Calculated properties

Al3AsSb2 in Imm2, no. 44, 1.5 GPa by PBEsol -> softest optical mode frequency at q = 0 (negative if unstable) 59.38 1/cm, mean phonon thermal conductivity κph at a temperature of 300 K 29.86 W/m-K, isotropic average of the lattice thermal conductivity tensor at 300 K in the absence of isotopic disorder 30.34 W/m-K
PtY2Te in R-3m, no. 166 by HSE06 -> calculated band gap Eg 0.0 eV
PdCaBaO4 in P2/m, no. 10 by PBEsol -> formation energy -1.9 eV atom⁻¹
ScYAsTe in R3m, no. 160 by PBEsol -> softest optical mode frequency at q = 0 (negative if unstable) 117.5 1/cm, phonon resistivity ρph perpendicular to c at T = 300 K 25.06 μΩ cm, ρph(300 K) along c 127.7 μΩ cm, electron-phonon coupling constant λ 0.239, average distance an electron travels between collisions at 300 K 6.483 nm